We ran HSE06 ΔSCF on r²SCAN geometries on a Zn atom (with a share of the trapped electrons; neighbours O at 1.96, 2.02 and 2.04 Å; nearest metal In at 2.63 Å; 2.3 Å from the defect) at interstitial H (charge -1; as a hydroxyl; nearest metals Zn at 2.3 Å, Zn at 2.3 Å, Zn at 2.5 Å, In at 2.7 Å and In at 3.1 Å) in amorphous In-Ga-Zn oxide (In:Ga:Zn = 4:2:3) (remark: not checked against measurements; a learned potential made the glass; it may ionize in a larger cell; metals trap two of the electrons, and in HSE06 such forms are almost never as stable as charge +1; without the cell's charged background, about 0.2 eV higher per unit of positive charge) and found that its XPS chemical shift ΔEb of the Zn 2p level relative to its mean in the defect-free film is -0.03 eV.

When a Zn atom (neighbours O at 1.93, 2.02 and 2.06 Å; H at 1.64 Å; nearest metal Zn at 2.74 Å; 1.64 Å from the defect) at an O vacancy holding one H (charge +1; as H on metal; the missing O was bonded to 2 In and 2 Zn; nearest metals Zn at 1.7 Å, In at 2.5 Å, In at 2.7 Å, Zn at 2.8 Å and Ga at 3.1 Å) in amorphous In-Ga-Zn oxide (In:Ga:Zn = 5:1:3) is calculated with r²SCAN ΔSCF (remark: not checked against measurements; a learned potential made the glass; includes a lasting rearrangement of the glass; without the cell's charged background, about 0.2 eV higher per unit of positive charge), the XPS chemical shift ΔEb of the Zn 2p level relative to its mean in the defect-free film is 0.38 eV.

When a Zn atom (neighbours O at 1.92, 1.99, 2.06 and 2.16 Å; nearest metal Ga at 2.88 Å; 2.24 Å from the defect) at an O vacancy (charge +2; the missing O was bonded to 1 Ga and 3 Zn; nearest metals Zn at 2.2 Å, Zn at 2.4 Å, Ga at 2.4 Å, Zn at 2.6 Å and Ga at 3.1 Å) in a-In–Ga–Zn–O with cation ratio In:Ga:Zn = 1:1:4 is calculated with LAK ΔSCF on r²SCAN geometries (remark: not checked against measurements; a learned potential made the glass; without the cell's charged background, about 0.2 eV higher per unit of positive charge), the XPS chemical shift ΔEb of the Zn 2p level relative to its mean in the defect-free film is 0.72 eV.

When a Zn atom (neighbours O at 2.01, 2.04, 2.10 and 2.10 Å; H at 1.84 and 2.00 Å; nearest metal In at 2.97 Å; 1.84 Å from the defect) at an O vacancy holding two H (charge 0; as two H on metals; the missing O was bonded to 2 In, 1 Ga and 1 Zn; nearest metals Zn at 2.0 Å, Ga at 2.4 Å, In at 2.5 Å, In at 2.5 Å and Ga at 3.3 Å) in InGaZnO₄ (amorphous, low density, 4.75 g/cm³) is calculated with r²SCAN ΔSCF (remark: not checked against measurements; a learned potential made the glass), the XPS chemical shift ΔEb of the Zn 2p level relative to its mean in the defect-free film is -0.17 eV.

When a Te atom occupying an O lattice site in wurtzite ZnO in P6₃mc (charge 0, atom: Zn with 3 O at 1.96 Å and 1 Te at 2.47 Å, 2.5 Å from the defect) is calculated with r²SCAN ΔSCF (remark: such values missed their lab check, which had only other elements), the Zn 2p BE shift vs. pristine crystal is 0.23 eV, the initial-state component of the zinc 2p XPS chemical shift, referenced to the defect-free host is 0.71 eV and the final-state term of the Zn 2p CLS (referenced to the defect-free bulk) is -0.48 eV.

We ran r²SCAN ΔSCF on a Zn atom (neighbours O at 1.90, 1.91, 1.91 and 2.35 Å; nearest metal Ga at 2.87 Å; 2.34 Å from the defect) at interstitial H (charge +1; as a hydroxyl; nearest metals Zn at 2.3 Å, Zn at 2.4 Å, Zn at 2.5 Å, Zn at 2.8 Å and Zn at 3.2 Å) in amorphous GaZnO_x (Ga/Zn = 1/1) (remark: not checked against measurements; a learned potential made the glass; without the cell's charged background, about 0.2 eV higher per unit of positive charge) and found that its XPS chemical shift ΔEb of the Zn 2p level relative to its mean in the defect-free film is -0.18 eV.

We ran LAK ΔSCF on r²SCAN geometries on a metal with a share of the trapped electrons at an O vacancy holding one H (charge -1; with two electrons trapped on metals) in amorphous InZnO_x (In/Zn = 1/3) (remark: not checked against measurements; a learned potential made the glass; without the cell's charged background, about 0.2 eV higher per unit of positive charge; most sites may ionize in a larger cell; some sites include a lasting rearrangement of the glass; most sites are probably less stable than at charge +1) and found that its Zn 2p ⟨ΔEb⟩ over the 4 sites with bonds to 2 O (zero at the mean Zn binding energy of the film without defects) is 0.32 eV and its Zn 2p ⟨ΔEb⟩ over the 6 sites with bonds to 3 O (zero at the mean Zn binding energy of the film without defects) is -0.13 eV.

When a Zn atom (neighbours O at 1.93, 1.95, 1.97 and 2.05 Å; nearest metal Ga at 2.99 Å) in a-In–Ga–Zn–O with cation ratio In:Ga:Zn = 1:2:1 (melt-quench model no. 3, without defects) is calculated with r²SCAN ΔSCF (remark: not checked against measurements; a learned potential made the glass), the XPS chemical shift ΔEb of the Zn 2p level relative to its mean in the defect-free film is -0.01 eV.

We ran PBEsol ΔSCF on HSE06 geometries on a Zn atom (bonded to 4 O at 1.95 to 2.06 Å; 3.2 Å from the defect's centre; 1.8 Å into the amorphous InGaZn4O7 from the interface) at an O vacancy with added 2 H (charge +4; 1.2 Å into the amorphous InGaZn4O7 from the interface) in a stack of a-HfO₂ on a-InGaZn₄O₇ (remark: atoms' shifts narrowly missed their lab check; one small model of the interface; includes a wider rearrangement of the stack; the passivant doesn't stay bonded at the defect) and found that its Zn 2p core-level shift with respect to the mean binding energy in the interior of a-InGaZn₄O₇ without the defect is 0.33 eV, its initial-state term of the Zn 2p XPS chemical shift, measured from the mean peak position within the amorphous InGaZn₄O₇ layer of the model without the defect is 0.45 eV and its Zn 2p binding energy shift arising from final-state effects, relative to the average line inside the amorphous InGaZn₄O₇ in the absence of the defect is -0.12 eV.

We ran LAK ΔSCF on r²SCAN geometries on the nearest metal to an H on metal at an O vacancy holding one H (charge -1; with two electrons trapped on metals) in a-In–Ga–Zn–O with cation ratio In:Ga:Zn = 3:1:2 (remark: not checked against measurements; a learned potential made the glass; without the cell's charged background, about 0.2 eV higher per unit of positive charge; some sites may ionize in a larger cell; most sites are probably less stable than at charge +1) and found that its mean Zn 2p core-level binding-energy shift over 4 Zn sites (relative to the Zn mean in the defect-free film) is 0.26 eV, its lowest Zn 2p chemical shift from the mean zinc binding energy in the defect-free film (4 sites where the atom is zinc) is 0.12 eV and its Zn 2p core-level binding energy shift relative to the Zn average in the defect-free film (maximum over 4 sites where the atom is Zn) is 0.49 eV.

We ran PBEsol ΔSCF on r²SCAN geometries on a complex of a Zn atom occupying a Sn lattice site and a F atom occupying an O lattice site in cassiterite (SnO₂) (charge -1, atom: Zn with 5 O at 1.99 to 2.11 Å and 1 F at 2.37 Å, part of the defect) (remark: such values missed their lab check, which had only other elements) and found that its Zn 2p core-level shift with respect to Zn_Sn in the -2 charge state is 0.67 eV.

We ran LAK ΔSCF on r²SCAN geometries on a Zn atom (with a share of the trapped electrons; neighbours O at 2.01, 2.03 and 2.05 Å; nearest metal In at 2.70 Å; 3.5 Å from the defect) at interstitial H (charge -1; as a hydroxyl; nearest metals Ga at 2.3 Å, Ga at 2.4 Å, Ga at 2.5 Å, In at 2.5 Å and In at 2.8 Å) in a-In–Ga–Zn–O with cation ratio In:Ga:Zn = 2:3:1 (remark: not checked against measurements; a learned potential made the glass; it may ionize in a larger cell; metals trap two of the electrons, and in HSE06 such forms are almost never as stable as charge +1; without the cell's charged background, about 0.2 eV higher per unit of positive charge) and found that its XPS chemical shift ΔEb of the Zn 2p level relative to its mean in the defect-free film is -0.71 eV.

We ran HSE06 ΔSCF on r²SCAN geometries on a Zn atom (with a share of the trapped electrons; neighbours O at 1.96, 2.01 and 2.10 Å; nearest metal In at 2.75 Å; 1.94 Å from the defect) at an O vacancy holding one H (charge -1; as H on metal; the missing O was bonded to 2 In and 2 Zn; nearest metals In at 1.7 Å, Zn at 1.9 Å, Zn at 2.0 Å, Zn at 2.6 Å and Zn at 3.3 Å) in a-In–Ga–Zn–O with cation ratio In:Ga:Zn = 1:1:2 (remark: not checked against measurements; a learned potential made the glass; it may ionize in a larger cell; metals trap two of the electrons, and in HSE06 such forms are almost never as stable as charge +1; includes a lasting rearrangement of the glass; without the cell's charged background, about 0.2 eV higher per unit of positive charge) and found that its XPS chemical shift ΔEb of the Zn 2p level relative to its mean in the defect-free film is -0.24 eV.

We ran HSE06 ΔSCF on r²SCAN geometries on a Zn atom (neighbours O at 1.90, 1.96, 2.01 and 2.10 Å; nearest metal Ga at 2.95 Å; 2.63 Å from the defect) at interstitial H (charge +1; as a hydroxyl; nearest metals Zn at 2.4 Å, Zn at 2.6 Å, Zn at 2.6 Å, Zn at 3.0 Å and Ga at 3.0 Å) in amorphous Ga-Zn oxide (Ga:Zn = 1:5) (remark: not checked against measurements; a learned potential made the glass; without the cell's charged background, about 0.2 eV higher per unit of positive charge) and found that its XPS chemical shift ΔEb of the Zn 2p level relative to its mean in the defect-free film is 0.04 eV.

We ran LAK ΔSCF on r²SCAN geometries on a Zn atom (neighbours O at 1.95, 1.96 and 1.97 Å; H at 1.64 Å; nearest metal Zn at 2.77 Å; 1.64 Å from the defect) at interstitial H (charge -1; as H on metal; nearest metals Zn at 1.6 Å, Zn at 1.7 Å, Ga at 2.3 Å, Zn at 2.9 Å and Zn at 3.0 Å) in a-In–Ga–Zn–O with cation ratio In:Ga:Zn = 1:3:6 (remark: not checked against measurements; a learned potential made the glass; usually not the lowest form at this charge; without the cell's charged background, about 0.2 eV higher per unit of positive charge) and found that its XPS chemical shift ΔEb of the Zn 2p level relative to its mean in the defect-free film is -0.31 eV.

When a Zn atom (neighbours O at 1.93, 1.99, 2.14 and 2.36 Å; H at 1.77 Å; nearest metal Zn at 2.88 Å; 1.77 Å from the defect) at an O vacancy holding one H (charge +1; as H on metal; the missing O was bonded to 2 In and 1 Zn; nearest metals Zn at 1.8 Å, In at 2.0 Å, In at 2.3 Å, In at 3.3 Å and Zn at 3.5 Å) in a-In–Ga–Zn–O with cation ratio In:Ga:Zn = 2:1:3 is calculated with LAK ΔSCF on r²SCAN geometries (remark: not checked against measurements; a learned potential made the glass; without the cell's charged background, about 0.2 eV higher per unit of positive charge), the XPS chemical shift ΔEb of the Zn 2p level relative to its mean in the defect-free film is 0.32 eV.

We ran LAK ΔSCF on r²SCAN geometries on a Zn atom (with a share of the trapped electrons; neighbours O at 1.94, 1.98 and 2.02 Å; nearest metal In at 2.80 Å; 2.51 Å from the defect) at interstitial H (charge -1; as a hydroxyl; nearest metals In at 2.3 Å, Zn at 2.4 Å, In at 2.5 Å, Zn at 2.5 Å and In at 2.7 Å) in amorphous In-Ga-Zn oxide (In:Ga:Zn = 4:1:1) (remark: not checked against measurements; a learned potential made the glass; it may ionize in a larger cell; metals trap two of the electrons, and in HSE06 such forms are almost never as stable as charge +1; without the cell's charged background, about 0.2 eV higher per unit of positive charge) and found that its XPS chemical shift ΔEb of the Zn 2p level relative to its mean in the defect-free film is -0.51 eV.

We ran HSE06 ΔSCF on r²SCAN geometries on a Zn atom (neighbours O at 1.96, 1.97 and 2.14 Å; H at 1.63 Å; nearest metal Zn at 2.90 Å; 1.63 Å from the defect) at interstitial H (charge -1; as H on metal; nearest metals Zn at 1.6 Å, Zn at 1.8 Å, In at 2.6 Å, In at 2.8 Å and Zn at 3.2 Å) in amorphous InZnO_x (In/Zn = 1/1) (remark: not checked against measurements; a learned potential made the glass; usually not the lowest form at this charge; includes a lasting rearrangement of the glass; without the cell's charged background, about 0.2 eV higher per unit of positive charge) and found that its XPS chemical shift ΔEb of the Zn 2p level relative to its mean in the defect-free film is 0.19 eV.

We ran LAK ΔSCF on r²SCAN geometries on a Zn atom (with a share of the trapped electrons; neighbours O at 1.96, 2.07 and 2.13 Å; nearest metal Zn at 2.36 Å; 4.11 Å from the defect) at interstitial H (charge -1; as a hydroxyl; nearest metals Zn at 2.4 Å, Ga at 2.4 Å, Zn at 2.4 Å, Zn at 2.7 Å and Zn at 2.7 Å) in amorphous GaZnO_x (Ga/Zn = 1/2) (remark: not checked against measurements; a learned potential made the glass; metals trap two of the electrons, and in HSE06 such forms are almost never as stable as charge +1; without the cell's charged background, about 0.2 eV higher per unit of positive charge) and found that its XPS chemical shift ΔEb of the Zn 2p level relative to its mean in the defect-free film is -0.17 eV.

When a Zn atom (neighbours O at 1.88, 1.95, 2.01 and 2.28 Å; nearest metal Ga at 2.87 Å; 2.53 Å from the defect) at an O vacancy (charge +2; the missing O was bonded to 2 In, 1 Ga and 1 Zn; nearest metals Zn at 2.5 Å, In at 2.8 Å, Ga at 2.8 Å, In at 3.3 Å and In at 3.5 Å) in a-In–Ga–Zn–O with cation ratio In:Ga:Zn = 3:2:1 is calculated with HSE06 ΔSCF on r²SCAN geometries (remark: not checked against measurements; a learned potential made the glass; includes a lasting rearrangement of the glass; without the cell's charged background, about 0.2 eV higher per unit of positive charge), the XPS chemical shift ΔEb of the Zn 2p level relative to its mean in the defect-free film is 0.85 eV.